First-principles data

[DD-PBE0 on HSE06 geometries] alpha-quartz silica (space group P3₂21), complex of substitutional Mg on the Si site and an O vacancy, charge -1, spin 1/2, about C1 symmetry, nucleus: Mg with 3 O at 1.82 to 1.85 Å, part of the defect, 3.22 Å from the atom with the most spin (remark: the isotropic part lacks core polarization): ²⁵Mg Fermi contact term a_iso = -2.61 MHz, magnesium-25 anisotropic HFCC b defined by A∥ = a_iso + 2b = -0.80 MHz
[PBEsol on HSE06 geometries] magnesium oxide (MgO), substitutional C on the O site, charge +1, spin 3/2, about Oh symmetry, nucleus: Mg with 5 O at 1.98 to 2.10 Å and 1 C at 2.25 Å, 2.25 Å from the atom with the most spin, mean of 6 alike (remark: the isotropic part lacks core polarization): ²⁵Mg Fermi contact term a_iso = -1.24 MHz, magnesium-25 anisotropic HFCC b defined by A∥ = a_iso + 2b = -0.72 MHz
[HSE06] α-Al2O3 (space group R-3c), Mg on Al's site, charge +1, spin 1, about C1 symmetry, nucleus: Mg with 6 O at 1.94 to 2.36 Å, part of the defect, 2.36 Å from the atom with the most spin (remark: the isotropic part lacks core polarization): ²⁵Mg Fermi contact term a_iso = 1.01 MHz, magnesium-25 anisotropic HFCC b defined by A∥ = a_iso + 2b = -0.30 MHz
[HSE06] bixbyite indium oxide (space group Ia3̄), substitutional Mg on the In site, charge 0, spin 1/2, on the In site with 6 O at a mean 2.19 Å, about C2 symmetry, nucleus: Mg with 6 O at 2.09 to 2.17 Å, part of the defect, 2.09 Å from the atom with the most spin (remark: a lower, rearranged state exists; the isotropic part lacks core polarization): ²⁵Mg Fermi contact term a_iso = 4.76 MHz, magnesium-25 anisotropic HFCC b defined by A∥ = a_iso + 2b = 0.15 MHz
[DD-PBE0 on HSE06 geometries] monoclinic HfO2 (space group P21/c), Mg on Hf's site next to a vacancy of O, charge +1, spin 1/2, on the O site with 3 Hf at a mean 2.08 Å, about C1 symmetry, nucleus: Mg with 6 O at 2.07 to 2.18 Å, part of the defect, 2.18 Å from the atom with the most spin (remark: this charge is never the stable one; the isotropic part lacks core polarization): ²⁵Mg Fermi contact term a_iso = 2.45 MHz, magnesium-25 anisotropic HFCC b defined by A∥ = a_iso + 2b = -0.33 MHz
[r2SCAN on HSE06 geometries] β-silicon nitride, complex of substitutional Mg on the Si site and an interstitial H atom, charge 0, spin 1/2, about Cs symmetry, nucleus: Mg with 4 N at 1.92 to 2.07 Å and 1 H at 2.12 Å, part of the defect, 1.94 Å from the atom with the most spin (remark: the isotropic part lacks core polarization): ²⁵Mg Fermi contact term a_iso = 3.31 MHz, magnesium-25 anisotropic HFCC b defined by A∥ = a_iso + 2b = -0.12 MHz
[PBEsol on HSE06 geometries] 4H-silicon carbide, complex of substitutional Mg on the Si site and a C vacancy, 4H polytype, charge +1, spin 1/2, on the hexagonal site of Si and the quasi-cubic site of C, about C1 symmetry, nucleus: Mg with 3 C at 2.08 to 2.21 Å, part of the defect, 2.21 Å from the atom with the most spin (remark: the isotropic part lacks core polarization): ²⁵Mg Fermi contact term a_iso = 3.42 MHz, magnesium-25 anisotropic HFCC b defined by A∥ = a_iso + 2b = -2.68 MHz
[PBEsol on HSE06 geometries] gallium nitride (GaN), complex of substitutional Mg on the Ga site and a Ga vacancy, charge -1, spin 3/2, about C1 symmetry, nucleus: Mg with 4 N at 2.01 to 2.06 Å, part of the defect, 2.01 Å from the atom with the most spin (remark: the isotropic part lacks core polarization): ²⁵Mg Fermi contact term a_iso = 1.17 MHz, magnesium-25 anisotropic HFCC b defined by A∥ = a_iso + 2b = -0.14 MHz